DFT results

| formula | space group | system | method | remark | result |
|---|---|---|---|---|---|
| Rb2MgSiTe2Se2 | P-42_1m | - | r2SCAN+rVV10 | - | density 4.23 g/cm^3; ΔE vs. competing phases 22 meV per atom; E<sub>coh</sub> 3.38 eV/atom |
| Th<sub>3</sub>HfO<sub>8</sub> | Pm-3m, cubic | - | r2SCAN+rVV10 | - | compression modulus 216 GPa |
| Zn<sub>9</sub>C<sub>8</sub>H<sub>12</sub>Cl<sub>18</sub> | C2, monoclinic | - | DFT (r2SCAN) | - | G 7 GPa; E-modulus 17 GPa |
| CaAl3 | Pm-3m | - | DFT (r2SCAN) | - | total magnetic moment per atom 0.00 Bohr magnetons per atom |
| Ni<sub>3</sub>Bi<sub>2</sub>S<sub>2</sub> | I2<sub>1</sub>3, cubic | - | r2SCAN+rVV10 | - | total magnetic moment per atom 0.00 Bohr magnetons per atom |
| CaMgAsI | P-3m1, trigonal | - | r2SCAN+rVV10 | - | compression modulus 27 GPa |
| NaCeZr2N4 | R-3m | - | DFT-PBEsol | - | density 6.21 g/cm^3; ΔE vs. competing phases 50 meV per atom; total DOS at the Fermi energy 0.29 per eV per atom |
| CsCuThTe<sub>3</sub> | Cmcm, orthorhombic | - | r2SCAN+rVV10 | - | G 15 GPa; E-modulus 37 GPa |
| C15 CuBe<sub>2</sub> | - | - | DFT (r2SCAN) | - | enthalpy of formation -0.15 eV/atom |
| MnGe<sub>16</sub>MoSi<sub>6</sub>O<sub>48</sub> | P1, triclinic | - | DFT (r2SCAN) | - | compression modulus 38 GPa |
| Sn2Ta2O7 | P1 | (100) surface | r2SCAN+rVV10 | may be polar | surface formation energy 0.61 J/m^2 |
| CsGaTe2 | I4/mcm | - | r2SCAN+rVV10 | - | area-averaged γ of the equilibrium crystal shape (ECS) 0.28 J/m^2; fraction of the Wulff shape covered by the predominant {hkl} family 42 %; flatness of the equilibrium crystal habit 1; particle elongation (Gibbs–Wulff construction) 1.23; sphericity (Wulff construction) 0.96; formation energy ΔE<sub>f</sub> for a 5 nm crystallite -0.782 eV/atom |
| Cs<sub>3</sub>BAs<sub>2</sub> | C2/c, monoclinic | (11-1) face | r2SCAN+rVV10 | - | surface formation energy 0.24 J/m^2 |
| RhAsSe | P2<sub>1</sub>3, cubic | (201) face | DFT (r2SCAN) | - | surface formation energy 1.39 J/m^2 |
| Yb<sub>2</sub>LuNbO<sub>6</sub> | P2<sub>1</sub>/c, monoclinic | - | DFT (r2SCAN) | - | density 9.26 g/cm^3; ΔE vs. competing phases 51 meV per atom; E<sub>coh</sub> 6.58 eV/atom |
| CuGaI<sub>4</sub> | I-4, tetragonal | - | hybrid DFT (HSE06) | - | total magnetic moment per atom 0.00 Bohr magnetons per atom |
| Ba<sub>5</sub>Sc<sub>2</sub>Ti<sub>2</sub>O<sub>11</sub>F<sub>2</sub> | I4/mmm, tetragonal | - | DFT (r2SCAN) | - | total magnetic moment per atom 0.00 Bohr magnetons per atom |
| Bi<sub>2</sub>MgTiO<sub>6</sub> (bismuth magnesium titanate) | R3, rhombohedral | - | DFT (r2SCAN) | - | enthalpy of formation -2.25 eV/atom |
| CuAl<sub>3</sub>O<sub>6</sub> | R3, rhombohedral | neutral O monovacancy (VO), O-rich | DFT (r2SCAN) | - | energy of formation 2.62 eV |
| Na2BiNbO6 | P21/c | - | DFT (r2SCAN) | - | G 86 GPa; E-modulus 209 GPa |
| Sr<sub>6</sub>LaPd<sub>17</sub> | R3m, rhombohedral | - | DFT (r2SCAN) | - | mean atomic volume 19.8 Å^3/atom |
| In<sub>5</sub>O<sub>5</sub>(OH)Cl<sub>4</sub> | P2<sub>1</sub>/m, monoclinic | - | optB86b-vdW | - | mean atomic volume 17.3 Å^3/atom |
| inverse perovskite PbBa3N | - | - | DFT (r2SCAN) | - | density 6.12 g/cm^3; ΔE vs. competing phases 65 meV per atom; E<sub>coh</sub> 3.41 eV/atom; total DOS at the Fermi energy 1.17 per eV per atom |
| CsAgHfTe<sub>3</sub> | Cmcm, orthorhombic | - | r2SCAN+rVV10 | - | mean atomic volume 32.9 Å^3/atom |
| Ta<sub>5</sub>WSb<sub>2</sub> | P4/mmm, tetragonal | - | DFT (r2SCAN) | - | compression modulus 195 GPa |
| Mg<sub>2</sub>GaSbO<sub>6</sub> | R3, rhombohedral | - | hybrid DFT (HSE06) | - | theoretical bandgap 5.14 eV |
| ScTcC<sub>2</sub> | R3m, rhombohedral | (02-21) face | DFT (r2SCAN) | - | surface formation energy 2.67 J/m^2 |
| ErCu4Au | F-43m | - | DFT (r2SCAN) | - | enthalpy of formation -0.38 eV/atom |
| ZrNiB<sub>2</sub> | Cmcm, orthorhombic | (111) face, NSP calculation | DFT (r2SCAN) | - | work function φ 3.97 eV |
| LiCuAl<sub>2</sub>S<sub>4</sub> | Pc, monoclinic | - | r2SCANh | - | theoretical smallest valence-to-conduction band separation at the same k-point 3.87 eV; density 2.75 g/cm^3; ΔE vs. competing phases 7 meV per atom |
| NiF<sub>3</sub> (nickel trifluoride) | R-3, rhombohedral | - | r2SCAN+U | - | mean atomic volume 10.7 Å^3/atom |
| Pt<sub>8</sub>Be | I4/mmm, tetragonal | - | DFT (r2SCAN) | - | ΔE vs. competing phases 53 meV per atom; total DOS at the Fermi energy 0.80 per eV per atom |